compound  case  functional  remark  result
near-interface Ga dangling bond backed by three N, SiO2 on GaN(1-100)  0.7 Å into the GaN from interface 1, total charge 0, reaction: Ga• + H2 → Ga-H + H  HISS  one path at one site in one model; the end was held apart, and is no minimum; not checked against measurements  energy of the final state relative to the neutral dangling bond alone and H2 in the gas 1.32 eV
a Si dangling bond (backed by three Si) near the interface of SiO2 on Si(001) (model 3)  0.8 Å into the Si from interface 2, total charge 0, reaction: Si• + H2 → Si-H + H  r2SCAN  one path at one site in one model; the end was held apart, and is no minimum; the same calculation in HSE06 missed its lab check  energy of the final state relative to the neutral dangling bond alone and H2 in the gas 1.33 eV
N3≡Ga• dangling bond near the Si3N4/GaN polar-face interfaces  0.6 Å into the GaN from interface 1, the Ga face, (0001), of GaN against Si3N4, total charge 0, reaction: Ga• + H2 → Ga-H + H  HSE06  one path at one site in one model; the released atom ends up bonded, not free; an end point may not be fully relaxed; not checked against measurements  energy of the final state relative to the neutral dangling bond alone and H2 in the gas 1.19 eV; reaction energy from separated reactants to separated products 1.05 eV